Relaxed structures from a DFT study of these cases:
- MoF6 adsorbed on Si0.5Ge0.5(100), with OH on each dimer's Si and H on its Ge, on alternate sides of the row
- the reaction O-H* + MoF6 → O-MoF5* + HF on Si0.5Ge0.5(100), with OH on each dimer's Si and H on its Ge, on alternate sides of the row
- the reaction MoF6 → MoF6* (in which the surface's Si-Ge bond parts) on Si0.5Ge0.5(100), with OH on each dimer's Si and H on its Ge, on alternate sides of the row

They can include metastable forms and reference structures, such as a clean host or a free molecule. Learned potentials proposed many of the starting structures, and made any amorphous part.

A slab (F6Ge28H24MoO4Si28), relaxed in r2SCAN+rVV10 with the first 32 atoms held:
91
Lattice="11.0667 0 0 0 11.0667 0 0 0 30" pbc="T T F"
H 3.598 0.842 6.015
H 9.121 0.841 6.006
H 4.704 1.916 6.021
H 10.257 1.954 6.036
H 0.807 3.582 6.037
H 6.372 3.599 6.017
H 1.93 4.685 6.029
H 7.483 4.721 6.046
H 9.133 6.326 6.044
H 3.584 6.371 6
H 4.724 7.488 6.036
H 10.237 7.505 6.044
H 0.831 9.102 6.049
H 6.342 9.119 6.042
H 1.928 10.234 6.017
H 7.467 10.225 6.018
Ge 2.767 0 6.959
Ge 8.3 0 6.959
Si 0 2.767 6.959
Ge 5.533 2.767 6.959
Ge 2.767 5.533 6.959
Si 8.3 5.533 6.959
Si 0 8.3 6.959
Si 5.533 8.3 6.959
Si 1.383 1.383 8.343
Ge 6.917 1.383 8.343
Si 4.15 4.15 8.343
Ge 9.683 4.15 8.343
Si 1.383 6.917 8.343
Si 6.917 6.917 8.343
Ge 4.15 9.683 8.343
Ge 9.683 9.683 8.343
Si 2.721 2.809 9.675
Si 0.04 5.516 9.698
Ge 5.54 5.526 9.72
Ge 2.748 8.296 9.73
Si 8.254 8.305 9.695
Si 5.544 11.044 9.716
Ge 0.008 0.038 9.768
Ge 8.341 2.735 9.786
Ge 4.093 1.366 10.987
Ge 9.657 6.894 10.993
Si 1.362 4.137 11.125
Si 6.941 4.152 11.065
Si 1.398 9.693 11.082
Si 9.725 1.392 11.23
Ge 4.18 6.957 11.181
Ge 6.899 9.672 11.178
Ge 5.549 2.72 12.353
Si 8.278 5.536 12.376
Ge 11.053 8.301 12.38
Si 2.777 11.044 12.403
Ge 2.693 5.586 12.543
Si 0.028 2.785 12.578
Ge 8.347 11.054 12.636
Si 5.539 8.299 12.655
Ge 4.359 4.296 13.741
Si 1.354 1.232 13.815
Ge 9.636 4.236 13.869
Si 7.018 6.86 13.869
Si 9.751 9.57 13.902
Si 4.078 9.736 13.888
Ge 6.858 1.436 13.955
Ge 1.286 6.993 13.98
H 3.382 3.41 14.665
Si 0.394 10.585 15.118
Si 5.135 0.334 15.176
Ge 7.783 3.326 15.187
Si 6.101 5.122 15.153
Si 10.535 6.014 15.2
Ge 8.818 7.772 15.168
Ge 2.223 8.905 15.188
Ge 3.166 1.79 15.344
O 10.827 0.023 16.54
H 8.188 2.968 16.621
O 5.602 5.632 16.632
H 8.373 8.167 16.577
H 2.637 8.538 16.617
O 5.557 10.954 16.687
O 10.838 5.601 16.757
F 2.513 0.77 16.92
F 3.336 3.063 16.889
H 0.191 0.758 17
H 0.14 4.739 16.985
H 5.087 5.028 17.176
H 5.143 0.312 17.455
F 0.89 2.528 17.511
Mo 2.469 2.132 18.522
F 4.219 1.464 18.646
F 2.035 3.669 19.452
F 2.101 1.088 20.012

A slab (F6Ge28H24MoO4Si28), relaxed in r2SCAN+rVV10 with the first 32 atoms held:
91
Lattice="11.0667 0 0 0 11.0667 0 0 0 30" pbc="T T F"
H 3.598 0.842 6.015
H 9.121 0.841 6.006
H 4.704 1.916 6.021
H 10.257 1.954 6.036
H 0.807 3.582 6.037
H 6.372 3.599 6.017
H 1.93 4.685 6.029
H 7.483 4.721 6.046
H 9.133 6.326 6.044
H 3.584 6.371 6
H 4.724 7.488 6.036
H 10.237 7.505 6.044
H 0.831 9.102 6.049
H 6.342 9.119 6.042
H 1.928 10.234 6.017
H 7.467 10.225 6.018
Ge 2.767 0 6.959
Ge 8.3 0 6.959
Si 0 2.767 6.959
Ge 5.533 2.767 6.959
Ge 2.767 5.533 6.959
Si 8.3 5.533 6.959
Si 0 8.3 6.959
Si 5.533 8.3 6.959
Si 1.383 1.383 8.343
Ge 6.917 1.383 8.343
Si 4.15 4.15 8.343
Ge 9.683 4.15 8.343
Si 1.383 6.917 8.343
Si 6.917 6.917 8.343
Ge 4.15 9.683 8.343
Ge 9.683 9.683 8.343
Si 5.54 0.003 9.71
Si 2.746 2.798 9.674
Si 0.035 5.518 9.702
Ge 5.529 5.536 9.725
Ge 2.749 8.281 9.739
Si 8.269 8.282 9.687
Ge 0.001 0.041 9.765
Ge 8.335 2.737 9.789
Ge 4.142 1.406 11.036
Ge 9.649 6.877 11.033
Si 1.373 4.129 11.086
Si 6.933 4.161 11.061
Si 1.398 9.698 11.067
Ge 6.907 9.672 11.107
Si 9.717 1.398 11.23
Ge 4.151 6.923 11.218
Ge 5.569 2.823 12.442
Si 8.232 5.512 12.418
Ge 11.053 8.317 12.384
Si 2.767 11.063 12.374
Si 0.073 2.775 12.539
Ge 2.688 5.49 12.583
Si 5.53 8.363 12.58
Ge 8.33 11.023 12.595
Si 1.444 1.288 13.83
Si 6.961 6.943 13.804
Si 4.08 9.769 13.841
Ge 6.8 1.345 13.944
Ge 9.71 4.255 13.851
Ge 1.283 6.972 13.948
Si 9.772 9.61 13.917
Ge 4.148 4.101 13.954
Ge 8.637 2.449 15.079
Si 5.591 5.586 15.136
Ge 8.774 7.804 15.135
Ge 2.284 8.852 15.127
Si 0.518 10.561 15.09
Si 4.954 0.427 15.173
Ge 3.236 2.18 15.16
Si 10.524 6.077 15.2
H 9.709 1.389 15.357
F 6.741 4.566 15.81
O 4.901 6.362 16.372
H 2.802 2.524 16.592
H 8.332 8.179 16.553
H 2.677 8.527 16.571
O 0.063 10.915 16.642
O 10.948 5.666 16.73
O 5.3 10.959 16.687
F 8.437 2.831 16.915
F 5.837 2.63 17.21
H 0.746 0.108 17.267
H 5.577 0.585 17.299
H 10.213 5.476 17.327
H 5.105 6.13 17.301
F 8.265 5.277 17.719
Mo 6.963 3.965 17.939
F 5.869 5.37 18.672
F 6.868 3.024 19.527

A slab (F6Ge28H24MoO4Si28), relaxed in r2SCAN+rVV10 with the first 32 atoms held:
91
Lattice="11.0667 0 0 0 11.0667 0 0 0 30" pbc="T T F"
H 3.598 0.842 6.015
H 9.121 0.841 6.006
H 4.704 1.916 6.021
H 10.257 1.954 6.036
H 0.807 3.582 6.037
H 6.372 3.599 6.017
H 1.93 4.685 6.029
H 7.483 4.721 6.046
H 9.133 6.326 6.044
H 3.584 6.371 6
H 4.724 7.488 6.036
H 10.237 7.505 6.044
H 0.831 9.102 6.049
H 6.342 9.119 6.042
H 1.928 10.234 6.017
H 7.467 10.225 6.018
Ge 2.767 0 6.959
Ge 8.3 0 6.959
Si 0 2.767 6.959
Ge 5.533 2.767 6.959
Ge 2.767 5.533 6.959
Si 8.3 5.533 6.959
Si 0 8.3 6.959
Si 5.533 8.3 6.959
Si 1.383 1.383 8.343
Ge 6.917 1.383 8.343
Si 4.15 4.15 8.343
Ge 9.683 4.15 8.343
Si 1.383 6.917 8.343
Si 6.917 6.917 8.343
Ge 4.15 9.683 8.343
Ge 9.683 9.683 8.343
Si 2.727 2.807 9.679
Si 0.05 5.516 9.711
Ge 5.537 5.527 9.727
Ge 2.754 8.273 9.749
Si 8.257 8.307 9.692
Si 5.546 11.053 9.725
Ge 11.064 0.043 9.765
Ge 8.331 2.74 9.795
Ge 4.121 1.395 11
Ge 9.665 6.906 10.987
Si 1.371 4.13 11.133
Si 6.932 4.156 11.074
Si 1.396 9.698 11.057
Si 9.713 1.396 11.229
Ge 4.163 6.91 11.221
Ge 6.907 9.673 11.169
Ge 5.536 2.778 12.41
Si 8.286 5.544 12.361
Ge 11.054 8.324 12.379
Si 2.767 11.055 12.359
Si 0.037 2.766 12.584
Ge 2.735 5.478 12.64
Si 5.54 8.304 12.641
Ge 8.335 0.002 12.661
Si 1.453 1.287 13.817
Ge 9.641 4.239 13.849
Si 6.99 6.844 13.835
Si 4.082 9.765 13.824
Ge 1.297 6.984 13.934
Si 9.771 9.608 13.925
Ge 6.829 1.433 13.978
Ge 4.224 4.081 14.002
Ge 8.783 7.785 15.136
Ge 2.269 8.886 15.138
Si 0.495 10.599 15.095
Si 4.988 0.411 15.167
Ge 3.25 2.155 15.167
Ge 7.779 3.348 15.185
Si 6.067 5.126 15.17
Si 10.53 6.059 15.16
H 2.755 2.497 16.58
H 8.262 3.001 16.6
O 5.756 5.815 16.62
H 8.351 8.156 16.558
H 2.681 8.531 16.571
O 5.323 10.793 16.612
O 11.055 11.037 16.605
O 11.026 5.642 16.676
H 0.625 0.377 17.2
F 5.511 2.776 17.198
H 10.362 5.436 17.339
H 5.669 0.229 17.362
H 5.379 5.322 17.36
F 6.075 0.994 19.012
F 3.755 2.208 19.043
F 4.932 4.562 19.007
Mo 5.499 2.777 19.097
F 7.244 3.348 19.063
F 5.484 2.771 20.938

A slab (F6Ge28H24MoO4Si28), relaxed in r2SCAN+rVV10 with the first 32 atoms held:
91
Lattice="11.0667 0 0 0 11.0667 0 0 0 30" pbc="T T F"
H 3.598 0.842 6.015
H 9.121 0.841 6.006
H 4.704 1.916 6.021
H 10.257 1.954 6.036
H 0.807 3.582 6.037
H 6.372 3.599 6.017
H 1.93 4.685 6.029
H 7.483 4.721 6.046
H 9.133 6.326 6.044
H 3.584 6.371 6
H 4.724 7.488 6.036
H 10.237 7.505 6.044
H 0.831 9.102 6.049
H 6.342 9.119 6.042
H 1.928 10.234 6.017
H 7.467 10.225 6.018
Ge 2.767 0 6.959
Ge 8.3 0 6.959
Si 0 2.767 6.959
Ge 5.533 2.767 6.959
Ge 2.767 5.533 6.959
Si 8.3 5.533 6.959
Si 0 8.3 6.959
Si 5.533 8.3 6.959
Si 1.383 1.383 8.343
Ge 6.917 1.383 8.343
Si 4.15 4.15 8.343
Ge 9.683 4.15 8.343
Si 1.383 6.917 8.343
Si 6.917 6.917 8.343
Ge 4.15 9.683 8.343
Ge 9.683 9.683 8.343
Si 2.723 2.81 9.674
Si 0.049 5.518 9.703
Ge 5.541 5.526 9.726
Ge 2.756 8.275 9.749
Si 8.253 8.305 9.688
Si 5.544 11.049 9.718
Ge 0.001 0.043 9.764
Ge 8.334 2.738 9.792
Ge 4.113 1.389 10.986
Ge 9.662 6.904 10.983
Si 1.37 4.138 11.129
Si 6.939 4.157 11.075
Si 1.4 9.701 11.064
Si 9.716 1.395 11.23
Ge 4.172 6.913 11.221
Ge 6.893 9.661 11.166
Ge 5.528 2.774 12.384
Si 8.29 5.545 12.369
Ge 11.042 8.329 12.369
Si 2.773 11.061 12.368
Si 0.042 2.775 12.57
Ge 2.734 5.496 12.624
Ge 8.328 11.051 12.629
Si 5.535 8.297 12.655
Si 1.452 1.308 13.813
Si 4.078 9.764 13.848
Ge 6.813 1.405 13.935
Ge 9.664 4.249 13.857
Si 7.008 6.85 13.857
Ge 1.291 6.992 13.921
Si 9.746 9.602 13.914
Ge 4.206 4.072 13.974
Ge 7.815 3.277 15.132
Si 6.111 5.038 15.07
Ge 2.207 8.928 15.09
Si 0.449 10.635 15.057
Si 5.007 0.414 15.166
Ge 3.261 2.154 15.165
Si 10.566 6.044 15.175
Ge 8.809 7.772 15.162
F 5.111 7.691 16.106
H 2.812 2.515 16.592
H 8.169 2.986 16.6
F 3.376 6.063 16.586
H 8.361 8.155 16.576
H 2.517 8.632 16.561
O 11.015 11.058 16.574
O 5.494 0.004 16.674
O 5.876 5.435 16.715
O 10.975 5.538 16.688
H 0.556 0.48 17.136
H 0.746 5.839 17.055
H 5.147 10.279 17.111
H 5.997 4.727 17.361
Mo 4.537 6.977 17.75
F 4.498 8.831 18.109
F 6.204 7.183 18.513
F 2.975 7.204 18.708
F 4.585 5.431 18.8

A slab (F6Ge28H24MoO4Si28), relaxed in r2SCAN+rVV10 with the first 32 atoms held:
91
Lattice="11.0667 0 0 0 11.0667 0 0 0 30" pbc="T T F"
H 3.598 0.842 6.015
H 9.121 0.841 6.006
H 4.704 1.916 6.021
H 10.257 1.954 6.036
H 0.807 3.582 6.037
H 6.372 3.599 6.017
H 1.93 4.685 6.029
H 7.483 4.721 6.046
H 9.133 6.326 6.044
H 3.584 6.371 6
H 4.724 7.488 6.036
H 10.237 7.505 6.044
H 0.831 9.102 6.049
H 6.342 9.119 6.042
H 1.928 10.234 6.017
H 7.467 10.225 6.018
Ge 2.767 0 6.959
Ge 8.3 0 6.959
Si 0 2.767 6.959
Ge 5.533 2.767 6.959
Ge 2.767 5.533 6.959
Si 8.3 5.533 6.959
Si 0 8.3 6.959
Si 5.533 8.3 6.959
Si 1.383 1.383 8.343
Ge 6.917 1.383 8.343
Si 4.15 4.15 8.343
Ge 9.683 4.15 8.343
Si 1.383 6.917 8.343
Si 6.917 6.917 8.343
Ge 4.15 9.683 8.343
Ge 9.683 9.683 8.343
Si 2.721 2.809 9.673
Si 0.04 5.518 9.699
Ge 5.542 5.523 9.724
Ge 2.75 8.29 9.729
Si 8.256 8.305 9.694
Si 5.549 11.044 9.714
Ge 0.002 0.042 9.769
Ge 8.334 2.738 9.789
Ge 4.098 1.367 10.98
Ge 9.656 6.895 10.996
Si 1.357 4.132 11.121
Si 6.937 4.151 11.08
Si 1.396 9.69 11.069
Si 9.715 1.397 11.233
Ge 4.181 6.949 11.187
Ge 6.908 9.676 11.177
Ge 5.538 2.713 12.371
Si 8.286 5.535 12.387
Ge 11.05 8.312 12.38
Si 2.781 11.036 12.377
Ge 2.689 5.569 12.546
Si 0.02 2.786 12.576
Si 5.55 8.302 12.645
Ge 8.34 -0.001 12.652
Si 1.384 1.245 13.783
Ge 4.367 4.308 13.754
Ge 9.646 4.242 13.89
Si 7.032 6.879 13.865
Si 9.768 9.597 13.917
Si 4.093 9.743 13.861
Ge 6.837 1.436 13.988
Ge 1.285 6.989 13.966
H 3.453 3.521 14.957
Si 0.465 10.576 15.101
Si 5.061 0.36 15.184
Ge 7.779 3.339 15.192
Si 6.114 5.148 15.153
Si 10.537 6.044 15.214
Ge 8.823 7.797 15.168
Ge 2.264 8.883 15.153
Ge 3.137 1.907 15.298
H 8.176 2.986 16.631
O 5.6 5.628 16.63
H 8.374 8.18 16.578
H 2.665 8.536 16.592
O 11.005 11.035 16.587
O 5.411 10.922 16.697
O 10.81 5.699 16.787
H 0.561 0.455 17.14
H 0.372 5.03 17.089
H 5.063 4.981 17.114
F 2.261 1.544 17.166
F 3.966 3.427 17.278
H 5.159 0.387 17.465
F 1.503 3.762 18.03
Mo 2.873 2.69 18.721
F 4.27 1.456 18.782
F 2.048 1.649 20.025
F 3.197 4.01 19.967

A slab (F6Ge28H24MoO4Si28), relaxed in r2SCAN+rVV10 with the first 32 atoms held:
91
Lattice="11.0667 0 0 0 11.0667 0 0 0 30" pbc="T T F"
H 3.598 0.842 6.015
H 9.121 0.841 6.006
H 4.704 1.916 6.021
H 10.257 1.954 6.036
H 0.807 3.582 6.037
H 6.372 3.599 6.017
H 1.93 4.685 6.029
H 7.483 4.721 6.046
H 9.133 6.326 6.044
H 3.584 6.371 6
H 4.724 7.488 6.036
H 10.237 7.505 6.044
H 0.831 9.102 6.049
H 6.342 9.119 6.042
H 1.928 10.234 6.017
H 7.467 10.225 6.018
Ge 2.767 0 6.959
Ge 8.3 0 6.959
Si 0 2.767 6.959
Ge 5.533 2.767 6.959
Ge 2.767 5.533 6.959
Si 8.3 5.533 6.959
Si 0 8.3 6.959
Si 5.533 8.3 6.959
Si 1.383 1.383 8.343
Ge 6.917 1.383 8.343
Si 4.15 4.15 8.343
Ge 9.683 4.15 8.343
Si 1.383 6.917 8.343
Si 6.917 6.917 8.343
Ge 4.15 9.683 8.343
Ge 9.683 9.683 8.343
Si 2.723 2.808 9.677
Si 0.046 5.517 9.704
Ge 5.536 5.529 9.725
Ge 2.756 8.278 9.742
Si 8.258 8.303 9.694
Si 5.55 11.046 9.719
Ge 0.001 0.042 9.765
Ge 8.33 2.738 9.787
Ge 4.116 1.385 10.989
Ge 9.666 6.902 10.995
Si 1.364 4.134 11.128
Si 6.944 4.167 11.067
Si 1.394 9.69 11.063
Si 9.709 1.394 11.222
Ge 4.17 6.928 11.214
Ge 6.908 9.669 11.173
Ge 5.556 2.755 12.375
Si 8.294 5.54 12.376
Ge 11.059 8.313 12.386
Si 2.784 11.037 12.363
Si 0.017 2.776 12.565
Ge 2.713 5.516 12.604
Si 5.548 8.298 12.649
Ge 8.345 11.058 12.646
Si 1.412 1.277 13.783
Ge 4.254 4.155 13.915
Ge 9.643 4.235 13.877
Si 7.012 6.851 13.854
Si 9.78 9.607 13.92
Si 4.09 9.747 13.857
Ge 6.85 1.429 13.965
Ge 1.29 6.982 13.964
Ge 3.297 2.175 14.927
Si 5.004 0.431 15.137
Si 0.486 10.599 15.11
Ge 7.776 3.332 15.189
Si 6.078 5.116 15.155
Si 10.52 6.046 15.204
Ge 8.805 7.795 15.152
Ge 2.263 8.886 15.158
H 2.83 2.592 16.389
H 8.193 2.975 16.621
O 5.684 5.68 16.639
H 8.362 8.175 16.566
H 2.677 8.537 16.591
O 11.024 11.059 16.591
O 5.253 11.062 16.697
O 10.792 5.695 16.775
H 0.188 4.883 17.031
H 4.943 5.26 17.099
H 0.587 0.437 17.176
H 5.167 0.681 17.371
F 0.972 3.237 17.401
F 3.287 4.523 17.468
F 2.07 1.186 17.997
F 4.423 2.48 18.002
Mo 2.622 2.963 18.3
F 1.871 4.23 19.405
F 3.015 2.251 19.95

A slab (F6Ge28H24MoO4Si28, net moment 1 μB), relaxed in r2SCAN+rVV10 with the first 32 atoms held:
91
Lattice="11.0667 0 0 0 11.0667 0 0 0 30" pbc="T T F"
H 3.598 0.842 6.015
H 9.121 0.841 6.006
H 4.704 1.916 6.021
H 10.257 1.954 6.036
H 0.807 3.582 6.037
H 6.372 3.599 6.017
H 1.93 4.685 6.029
H 7.483 4.721 6.046
H 9.133 6.326 6.044
H 3.584 6.371 6
H 4.724 7.488 6.036
H 10.237 7.505 6.044
H 0.831 9.102 6.049
H 6.342 9.119 6.042
H 1.928 10.234 6.017
H 7.467 10.225 6.018
Ge 2.767 0 6.959
Ge 8.3 0 6.959
Si 0 2.767 6.959
Ge 5.533 2.767 6.959
Ge 2.767 5.533 6.959
Si 8.3 5.533 6.959
Si 0 8.3 6.959
Si 5.533 8.3 6.959
Si 1.383 1.383 8.343
Ge 6.917 1.383 8.343
Si 4.15 4.15 8.343
Ge 9.683 4.15 8.343
Si 1.383 6.917 8.343
Si 6.917 6.917 8.343
Ge 4.15 9.683 8.343
Ge 9.683 9.683 8.343
Si 2.728 2.806 9.68
Si 0.051 5.516 9.713
Ge 5.537 5.528 9.728
Si 8.257 8.306 9.692
Si 5.546 11.053 9.728
Ge 11.064 0.044 9.766
Ge 8.33 2.741 9.798
Ge 2.754 8.273 9.752
Ge 4.121 1.395 11.001
Ge 9.664 6.906 10.989
Si 1.372 4.129 11.132
Si 6.931 4.157 11.075
Si 1.397 9.699 11.059
Si 9.711 1.396 11.228
Ge 4.163 6.912 11.222
Ge 6.908 9.672 11.17
Ge 5.535 2.779 12.41
Si 8.284 5.545 12.365
Ge 11.053 8.325 12.38
Si 2.768 11.055 12.363
Si 0.038 2.766 12.591
Ge 2.739 5.474 12.649
Ge 8.333 0.003 12.669
Si 5.54 8.304 12.652
Si 1.456 1.289 13.82
Ge 9.636 4.234 13.848
Si 6.987 6.839 13.845
Si 4.085 9.769 13.83
Ge 1.295 6.983 13.932
Si 9.772 9.607 13.929
Ge 6.826 1.437 13.979
Ge 4.228 4.077 14.009
Ge 8.779 7.786 15.146
Ge 2.27 8.886 15.146
Si 0.498 10.599 15.104
Si 4.983 0.418 15.194
Ge 3.246 2.159 15.182
Ge 7.776 3.349 15.203
Si 6.065 5.124 15.196
Si 10.523 6.06 15.171
H 2.732 2.517 16.579
H 8.283 2.982 16.601
O 5.741 5.827 16.626
H 8.347 8.163 16.566
H 2.683 8.525 16.576
O 5.338 10.788 16.618
O 11.05 11.036 16.608
O 11.032 5.637 16.676
F 5.51 2.782 17.045
H 0.615 0.343 17.229
H 5.675 0.211 17.389
H 5.386 5.343 17.392
H 10.385 5.441 17.359
F 6.16 0.992 18.877
F 3.768 2.131 18.885
F 7.228 3.391 18.905
F 4.904 4.57 18.894
Mo 5.496 2.768 18.978
F 5.409 2.738 20.821

A slab (Ge28H24O4Si28), relaxed in r2SCAN+rVV10 with the first 32 atoms held:
84
Lattice="11.0667 0 0 0 11.0667 0 0 0 30" pbc="T T F"
H 3.598 0.842 6.015
H 9.121 0.841 6.006
H 4.704 1.916 6.021
H 10.257 1.954 6.036
H 0.807 3.582 6.037
H 6.372 3.599 6.017
H 1.93 4.685 6.029
H 7.483 4.721 6.046
H 9.133 6.326 6.044
H 3.584 6.371 6
H 4.724 7.488 6.036
H 10.237 7.505 6.044
H 0.831 9.102 6.049
H 6.342 9.119 6.042
H 1.928 10.234 6.017
H 7.467 10.225 6.018
Ge 2.767 0 6.959
Ge 8.3 0 6.959
Si 0 2.767 6.959
Ge 5.533 2.767 6.959
Ge 2.767 5.533 6.959
Si 8.3 5.533 6.959
Si 0 8.3 6.959
Si 5.533 8.3 6.959
Si 1.383 1.383 8.343
Ge 6.917 1.383 8.343
Si 4.15 4.15 8.343
Ge 9.683 4.15 8.343
Si 1.383 6.917 8.343
Si 6.917 6.917 8.343
Ge 4.15 9.683 8.343
Ge 9.683 9.683 8.343
Si 2.723 2.809 9.674
Si 0.045 5.518 9.703
Ge 5.536 5.53 9.721
Ge 2.755 8.276 9.742
Si 8.257 8.305 9.689
Si 5.547 11.05 9.715
Ge 0.002 0.04 9.761
Ge 8.334 2.738 9.787
Ge 4.115 1.387 10.987
Ge 9.663 6.906 10.993
Si 1.363 4.132 11.129
Si 6.937 4.161 11.063
Si 1.399 9.696 11.061
Si 9.719 1.394 11.223
Ge 4.165 6.916 11.218
Ge 6.904 9.668 11.167
Ge 5.535 2.776 12.372
Si 8.28 5.544 12.364
Ge 11.055 8.324 12.379
Si 2.772 11.054 12.361
Si 0.035 2.765 12.568
Ge 2.724 5.494 12.608
Si 5.538 8.305 12.636
Ge 8.344 11.057 12.63
Si 1.448 1.289 13.811
Ge 9.646 4.239 13.849
Si 6.989 6.85 13.846
Si 4.082 9.762 13.839
Ge 6.837 1.428 13.93
Ge 4.215 4.086 13.946
Ge 1.3 6.986 13.939
Si 9.768 9.609 13.922
Si 5.009 0.434 15.111
Ge 3.263 2.168 15.124
Ge 7.771 3.332 15.138
Si 6.051 5.097 15.115
Si 10.543 6.048 15.144
Ge 8.796 7.778 15.129
Ge 2.262 8.887 15.132
Si 0.49 10.604 15.081
H 2.837 2.502 16.572
H 8.173 2.995 16.592
O 5.706 5.639 16.644
H 8.374 8.141 16.56
H 2.665 8.545 16.575
O 5.372 10.963 16.637
O 0.008 11.056 16.605
O 11.018 5.628 16.676
H 5.992 0.424 17.147
H 0.655 0.468 17.129
H 5.116 5.099 17.176
H 10.339 5.272 17.255

A slab (F6Ge28H24MoO4Si28, net moment 1 μB), relaxed in r2SCAN+rVV10 with the first 32 atoms held:
91
Lattice="11.0667 0 0 0 11.0667 0 0 0 30" pbc="T T F"
H 3.598 0.842 6.015
H 9.121 0.841 6.006
H 4.704 1.916 6.021
H 10.257 1.954 6.036
H 0.807 3.582 6.037
H 6.372 3.599 6.017
H 1.93 4.685 6.029
H 7.483 4.721 6.046
H 9.133 6.326 6.044
H 3.584 6.371 6
H 4.724 7.488 6.036
H 10.237 7.505 6.044
H 0.831 9.102 6.049
H 6.342 9.119 6.042
H 1.928 10.234 6.017
H 7.467 10.225 6.018
Ge 2.767 0 6.959
Ge 8.3 0 6.959
Si 0 2.767 6.959
Ge 5.533 2.767 6.959
Ge 2.767 5.533 6.959
Si 8.3 5.533 6.959
Si 0 8.3 6.959
Si 5.533 8.3 6.959
Si 1.383 1.383 8.343
Ge 6.917 1.383 8.343
Si 4.15 4.15 8.343
Ge 9.683 4.15 8.343
Si 1.383 6.917 8.343
Si 6.917 6.917 8.343
Ge 4.15 9.683 8.343
Ge 9.683 9.683 8.343
Si 2.728 2.805 9.679
Si 0.051 5.514 9.713
Ge 5.536 5.529 9.728
Si 8.257 8.306 9.692
Si 5.545 11.053 9.728
Ge 11.065 0.043 9.766
Ge 8.33 2.741 9.797
Ge 2.753 8.274 9.752
Ge 4.119 1.394 11.002
Ge 9.665 6.906 10.986
Si 1.375 4.128 11.133
Si 6.931 4.157 11.073
Si 1.397 9.7 11.061
Si 9.712 1.396 11.228
Ge 4.162 6.912 11.223
Ge 6.906 9.67 11.169
Ge 5.533 2.781 12.407
Si 8.284 5.547 12.361
Ge 11.054 8.324 12.379
Si 2.765 11.058 12.369
Si 0.041 2.764 12.591
Ge 8.334 0.001 12.665
Ge 2.741 5.472 12.651
Si 5.538 8.305 12.653
Si 1.456 1.291 13.834
Ge 9.639 4.238 13.841
Si 6.987 6.839 13.842
Si 4.084 9.772 13.834
Ge 1.296 6.981 13.932
Si 9.776 9.61 13.927
Ge 6.823 1.435 13.97
Ge 4.227 4.071 14.012
Ge 8.78 7.788 15.141
Si 0.52 10.582 15.118
Si 4.987 0.419 15.197
Ge 3.247 2.158 15.2
Ge 7.78 3.347 15.188
Si 6.067 5.122 15.194
Si 10.521 6.061 15.169
Ge 2.276 8.873 15.152
H 2.745 2.525 16.597
H 8.297 2.974 16.582
O 5.748 5.824 16.626
H 8.348 8.161 16.562
H 2.682 8.519 16.584
O 5.371 10.786 16.613
O 11.02 5.629 16.676
O 0.224 10.94 16.698
H 10.65 0.553 16.925
F 5.542 2.782 17.04
H 5.686 0.214 17.388
H 5.389 5.342 17.392
H 10.374 5.523 17.38
F 6.198 1.001 18.872
F 3.858 2.15 18.917
F 7.3 3.446 18.853
F 4.893 4.562 18.882
Mo 5.577 2.794 18.973
F 5.697 2.832 20.813

A slab (F6Ge28H24MoO4Si28, net moment 2 μB), relaxed in r2SCAN+rVV10 with the first 32 atoms held:
91
Lattice="11.0667 0 0 0 11.0667 0 0 0 30" pbc="T T F"
H 3.598 0.842 6.015
H 9.121 0.841 6.006
H 4.704 1.916 6.021
H 10.257 1.954 6.036
H 0.807 3.582 6.037
H 6.372 3.599 6.017
H 1.93 4.685 6.029
H 7.483 4.721 6.046
H 9.133 6.326 6.044
H 3.584 6.371 6
H 4.724 7.488 6.036
H 10.237 7.505 6.044
H 0.831 9.102 6.049
H 6.342 9.119 6.042
H 1.928 10.234 6.017
H 7.467 10.225 6.018
Ge 2.767 0 6.959
Ge 8.3 0 6.959
Si 0 2.767 6.959
Ge 5.533 2.767 6.959
Ge 2.767 5.533 6.959
Si 8.3 5.533 6.959
Si 0 8.3 6.959
Si 5.533 8.3 6.959
Si 1.383 1.383 8.343
Ge 6.917 1.383 8.343
Si 4.15 4.15 8.343
Ge 9.683 4.15 8.343
Si 1.383 6.917 8.343
Si 6.917 6.917 8.343
Ge 4.15 9.683 8.343
Ge 9.683 9.683 8.343
Si 5.54 0.002 9.71
Si 2.746 2.798 9.674
Si 0.033 5.519 9.701
Ge 5.529 5.537 9.726
Ge 2.749 8.282 9.74
Si 8.268 8.281 9.688
Ge 0.002 0.041 9.764
Ge 8.335 2.737 9.788
Ge 4.142 1.405 11.035
Ge 9.651 6.88 11.035
Si 1.373 4.131 11.084
Si 6.935 4.161 11.06
Si 1.399 9.7 11.068
Ge 6.901 9.667 11.108
Si 9.717 1.397 11.228
Ge 4.152 6.924 11.22
Ge 5.566 2.827 12.438
Si 8.233 5.513 12.418
Ge 11.054 8.321 12.386
Si 2.77 11.063 12.376
Si 0.077 2.772 12.535
Ge 2.686 5.492 12.583
Si 5.528 8.359 12.59
Ge 8.332 11.013 12.589
Si 1.448 1.29 13.83
Ge 9.725 4.268 13.848
Si 6.965 6.937 13.813
Ge 6.788 1.332 13.931
Ge 1.289 6.98 13.948
Si 9.776 9.613 13.923
Si 4.075 9.769 13.851
Ge 4.143 4.098 13.951
Ge 8.641 2.439 15.034
Si 5.575 5.59 15.135
Ge 8.779 7.805 15.14
Ge 2.281 8.855 15.146
Si 0.53 10.569 15.103
Si 4.947 0.43 15.182
H 9.727 1.359 15.237
Ge 3.231 2.186 15.17
Si 10.537 6.086 15.206
F 6.671 4.541 15.857
O 4.895 6.405 16.351
H 2.798 2.541 16.596
H 8.336 8.181 16.557
H 2.675 8.522 16.584
O 10.966 5.667 16.728
O 0.286 10.895 16.704
O 5.323 10.975 16.69
F 8.492 2.703 16.898
H 10.707 0.496 16.95
H 5.552 0.621 17.302
F 5.846 2.607 17.313
H 10.217 5.482 17.316
H 4.989 6.071 17.265
F 8.362 5.277 17.631
Mo 7.076 3.914 17.95
F 5.702 5.109 18.585
F 7.483 3.316 19.642
